DFT results

DFT (PBEsol) predicts that Mn2CoNi (I-4m2) (remark: doubtful) has a lattice parameter along the a axis of 3.481 Å and a lattice constant c of 7.071 Å.
r2SCAN meta-GGA predicts that Au substituting for Fe in Fe2Al3Si (Fd-3m) (1 in 8) (remark: doubtful: the cells may be in different spin or electronic states, so their differences needn't come from the stated change) has a lattice parameter along the a axis of 10.82 Å, a mean dopant–neighbour distance over the 12 closest atoms of 2.688 Å and a change in cell volume per atom of 4.388 %.
When SnS2 (α) is measured, the density is 4.5 g/cm³. r2SCAN meta-GGA gives SnS2 (Fd-3m) a lattice parameter along the a axis of 10.43 Å, a theoretical density of 4.279 g/cm3, an average nearest-neighbor distance of 2.577 Å and an average distance d_avg from Sn to the 6 nearest atoms of 2.577 Å.
DFT (PBEsol) predicts that Ag incorporated on the Ca sublattice (Ag_Ca) in a sheet of CaMgSbI (sublattice concentration 1/8) has a lattice parameter along the a axis of 4.584 Å, a vertical distance between the top and bottom atoms of 11.06 Å and a change in the in-plane area per atom of -0.301 %.